According to r2SCAN, the (001) surface of LaRhIn2 in Cmcm (15.8 Å film) has an electron work function of 4.0 eV.

According to vdW-DF-C09, a $\mathrm{V_{Sr}}^{0}$ center in Sr$_{2}$MgRhO$_{6}$ in I4/m (30-site supercell) (remark: not the ground state; doubtful: the smearing may have much effect on the result) has a total magnetic moment per cell of 0.034 μ_B and a largest local magnetic moment (spin contribution) of 0.006 μ_B.

At the PET-OMAD-S (machine-learned potential) level, a $\mathrm{Ca_{Ta}}$ center (3-fold site) in TaN in P$\bar{6}$2m (sublattice concentration 1/18) shows an energy of substitution of 1.7 eV.

At the BLYP level, a $\mathrm{V_{P}}^{0}$ center in LaPdGeP in P4/nmm (relative to the pure elements, supercell of 32 atoms) (remark: doubtful: it includes the strain energy of another functional's geometry) shows an E$_{form}$ of 1.0 eV.

At the MS1 level, Pb$_{2}$CdSTe$_{2}$ in P$\bar{3}$m1 (remark: doubtful: it includes the strain energy of another functional's geometry) shows a heat of formation of -0.4 eV/atom.

At the PET-OMat-S (machine-learned potential) level, ordered In$_{0.4}$Al$_{0.6}$P$_{0.8}$Sb$_{0.2}$ in Cm shows an elastic-constant Debye temperature T$_{D}$ of 350.8 K.

At the PBEsol level, Zr$_{3}$Sb$_{4}$ in I4/mmm shows a c$_{33}$ of 143.9 GPa, a c$_{44}$ of 55.43 GPa and a ν$_{H}$ of 0.226.

At the r²SCAN+D3(BJ) level, the (110) surface of Hf$_{4}$IrAu in P4/mmm (4.6 Å thick film) (remark: doubtful: it includes the strain energy of another functional's geometry) shows a γ$_{surf}$ of 2.2 J/m2.